Simulation summary

* SiH3N(CH3)2(ads) → SiH2N(CH3)2(ads) + H(ads) on WSi2(112) (tetragonal, Si termination, W precoverage 18.5 nm⁻²), 1.24 nm² cell: rev-vdW-DF2 (remark: this method missed its lab check on clean surfaces' barriers; the saddle has no imaginary mode on a rigid slab; the layer is metastable) apparent activation barrier, referenced to the gas-phase reactant -3.76 eV
* organosilicate glass (SiCOH) with CH3/Si = 1 (Si22C22O33H66 model), reaction Si-CH3 + H2S → Si-SH + CH4 of one molecule with one Si-CH3 bond, at one 1.85 Å bond picked for a low transition state, with the attacked Si bonded to 2 O and 2 C, and the leaving C to 3 H and 1 Si at angles of 111°, 111° and 113° to the bond, in the product: r²SCAN+rVV10 (remark: the glass is a bond-switching model) Si···S separation of the attacked centre and the guest molecule's S 2.13 Å
* gaseous GeCl(OMe), name: chloro(methoxo)germanium: binary-encounter-Bethe (BEB) theory on G0W0 levels//ωB97X-D3(BJ) (remark: not checked against measurements) energy of the electron-impact ionisation cross-section maximum 71 eV
* La2Si2O7 (amorphous), one H2O molecule, at one cell's bottleneck, in a ring of 3 La, 1 Si and 4 O atoms, centred 1.66 Å from the nearest atom of the undisturbed glass, closest contact H to O 1.40 Å, at the transition state: r²SCAN+rVV10 (remark: a learned potential made the glass; bonds of the glass change; for the intact gas, which may also react with the glass) ω_harm of the guest (7th highest mode, fixed host) 460 cm^-1, ω_harm of the guest (8th highest mode, fixed host) 400 cm^-1
* non-crystalline In-Ga oxide of metal composition In:Ga = 1:5, Ga atom (with a share of the trapped electrons; neighbours O at 1.88, 1.97 and 2.03 Å; nearest metal Ga at 2.52 Å; 1.51 Å from the defect) at an O vacancy with one H 2.2 Å away (charge -1; as H on metal; the missing O was bonded to 3 Ga; the metals nearest to the vacant site are Ga at 1.5 Å, Ga at 1.6 Å, Ga at 2.2 Å, In at 3.2 Å and Ga at 3.4 Å): HSE06 ΔSCF on r²SCAN geometries (remark: not checked against measurements; a learned potential made the glass; metals trap two of the electrons, and in HSE06 such forms are almost never as stable as charge +1; without the cell's charged background, about 0.2 eV higher per unit of positive charge) Ga 2p BE shift vs. mean Ga BE of the defect-free film -0.37 eV
* rutile TiO2 (P42/mnm), Ga on Ti's site next to a vacancy of O, charge 0, spin 1/2, about C1 symmetry, nucleus: O with 3 Ti at 1.86 to 2.01 Å, 2.01 Å from the atom with the most spin: HSE (remark: the defect's images may have set the spin's place) ¹⁷O Fermi contact term 6.36 MHz, ¹⁷O dipolar hyperfine coupling T (A∥ = a_iso + 2T) -2.82 MHz, spin-up minus spin-down electron count in the atom's Voronoi cell 0.014 electrons, site-projected net spin of s character (PAW sphere) -0.001 electrons, site-projected net spin of p character (PAW sphere) -0.009 electrons
* gaseous NiMe2(cod), name: (1,5-cyclooctadiene)dimethylnickel: G0W0@ωB97X-D3(BJ)//ωB97X-D3(BJ) (remark: not checked against measurements) electron binding energy of occupied level 7, numbered downward from the highest with degenerate levels taken together 10.1 eV, electron binding energy of occupied level 8, numbered downward from the highest with degenerate levels taken together 10.9 eV, electron binding energy of occupied level 9, numbered downward from the highest with degenerate levels taken together 11.8 eV, electron binding energy of occupied level 10, numbered downward from the highest with degenerate levels taken together 11.9 eV, electron binding energy of occupied level 11, numbered downward from the highest with degenerate levels taken together 12.3 eV, electron binding energy of occupied level 12, numbered downward from the highest with degenerate levels taken together 12.4 eV
* amorphous In-Ga-Zn oxide (In:Ga:Zn = 2:3:1), O atom (bonded to 3 Ga; 3.64 Å from the defect) at interstitial H (charge -1; as a hydroxyl; nearest metals Zn at 2.3 Å, Zn at 2.4 Å, In at 2.6 Å, Ga at 2.6 Å and Ga at 2.7 Å): LAK on r²SCAN geometries (remark: such values missed their lab check; a learned potential made the glass; metals trap two of the electrons, and in HSE06 such forms are almost never as stable as charge +1; includes a lasting rearrangement of the glass) ¹⁷O C_Q 4.78 MHz
* reaction Co(Me-amd)2* → Co(Me-amd)* + Me-amd* on Co/Si-terminated CoSi(100) precovered with 2.6 N(CH3)2 per nm², 1.56 nm² cell, Me-amd: N,N'-dimethylacetamidinate: RPBE//rev-vdW-DF2 (remark: a lower path may have been missed; DFT didn't follow the whole path) apparent activation barrier, referenced to the gas-phase reactant 1.01 eV
* Sc-Al compound ScAl (Pm-3m, cubic), vacancy-mediated migration of Re, on Al's site, paired with a vacancy of Al: optB86b-vdW on r²SCAN geometries (remark: not checked against measurements) binding energy of the solute–vacancy pair (positive values mean binding) -0.04 eV
* Pca2₁ Hf0.5Zr0.5O2 with 6.25% Al on cation sites and 3.12% F on anion sites, stress-free, one quasi-random Hf15Zr15Al2O62F2 cell, uniform polarization reversal with oxygen crossing the cation planes, through Pbcm: r²SCAN+rVV10 (remark: this method missed its lab check; real films switch at far lower fields) intrinsic coercive field from the maximum slope of the switching path, forward 14.4 MV/cm, homogeneous-switching coercive field from the path's steepest slope, backward 14.4 MV/cm
* bare Ta(110), ordered monolayer of the phosphonic acid C11H23O3P (R-PO(OH)2 → RPO3H* + ½ H2, R = undec-10-enyl), 5.21 molecules per nm², 2 per cell: optB88-vdW on rev-vdW-DF2 geometries (remark: not checked against measurements) energy of reaction per attached molecule starting from the unfunctionalised substrate and the gas (negative if downhill) -4.15 eV